Simulation summary

Within ωB97M-V//ωB97X-D3(BJ), the unimolecular gas-phase decomposition of MoF5(NH2) to MoF5 + NH2 (remark: not checked against measurements) is found to have a bond dissociation energy at 0 K of 2.01 eV.

the gas-phase dissociation GeMeF2 → GeMeF + F was studied in B2GP-PLYP-D3(BJ)//ωB97X-D3(BJ) (remark: not checked against measurements), where its bond dissociation energy at 0 K equals 3.88 eV.

the gas-phase dissociation SiH(NH2)2 → Si(NH2)2 + H was studied in CCSD(T)//ωB97X-D3(BJ) (remark: not checked against measurements), where its bond dissociation energy at 0 K equals 1.68 eV.

Within r²SCAN-D4//ωB97X-D3(BJ), the gas-phase dissociation SiH2Ph → SiH2 + Ph (remark: not checked against measurements) is found to have a bond dissociation energy at 0 K of 3.40 eV.

Within B2GP-PLYP-D3(BJ)//ωB97X-D3(BJ), the gas-phase dissociation TaCl4(NMe2) → TaCl4 + NMe2 (remark: not checked against measurements) is found to have a bond dissociation energy at 0 K of 3.46 eV.

the gas-phase dissociation SnH3Me → SnH3 + CH3 was studied in CCSD(T)//ωB97X-D3(BJ) (remark: not checked against measurements), where its bond dissociation energy at 0 K equals 2.93 eV.

the gas-phase dissociation AlMe2(OEt) → AlMe2 + OEt was studied in B2GP-PLYP-D3(BJ)//ωB97X-D3(BJ) (remark: not checked against measurements; a structure keeps a stray imaginary mode), where its bond dissociation energy at 0 K equals 5.00 eV.

Within B2GP-PLYP-D3(BJ)//ωB97X-D3(BJ), the gas-phase dissociation HfCp2(NH2) → HfCp2 + NH2 (remark: not checked against measurements; a ground state's spin is unsure) is found to have a bond dissociation energy at 0 K of 4.61 eV.

the unimolecular gas-phase decomposition of AlCl(SH) to AlCl + SH was studied in r²SCAN-D4//ωB97X-D3(BJ) (remark: not checked against measurements), where its bond dissociation energy at 0 K equals 2.30 eV.

Within B2GP-PLYP-D3(BJ)//ωB97X-D3(BJ), the gas-phase dissociation SnCl3(SMe) → SnCl2(SMe) + Cl (remark: not checked against measurements) is found to have a bond dissociation energy at 0 K of 3.51 eV.

Within B2GP-PLYP-D3(BJ)//ωB97X-D3(BJ), the gas-phase dissociation InBr3(PMe3) → InBr2(PMe3) + Br (remark: not checked against measurements) is found to have a bond dissociation energy at 0 K of 3.54 eV.

the gas-phase dissociation NiF(dmamp) → NiF + dmamp (dmamp: 1-dimethylamino-2-methyl-2-propoxo) was studied in ωB97M-V//ωB97X-D3(BJ) (remark: not checked against measurements), where its bond dissociation energy at 0 K equals 4.55 eV.

Within PBE0-D3(BJ)//ωB97X-D3(BJ), the gas-phase dissociation AlMe2(hfac) → AlMe(hfac) + CH3 (hfac: hexafluoroacetylacetonato) (remark: not checked against measurements) is found to have a bond dissociation energy at 0 K of 2.51 eV.

Within ωB97M-V//ωB97X-D3(BJ), the gas-phase dissociation RuCpCl(CO)2 → RuCl(CO)2 + Cp (remark: not checked against measurements) is found to have a bond dissociation energy at 0 K of 3.50 eV.

the gas-phase dissociation MoO(acac) → Mo(acac) + O (acac: acetylacetonato) was studied in PBE0-D3(BJ)//ωB97X-D3(BJ) (remark: not checked against measurements; a ground state's spin is unsure), where its bond dissociation energy at 0 K equals 7.02 eV.

the gas-phase dissociation CBr2I2 → CBrI2 + Br was studied in PBE0-D3(BJ)//ωB97X-D3(BJ) (remark: not checked against measurements), where its bond dissociation energy at 0 K equals 2.11 eV.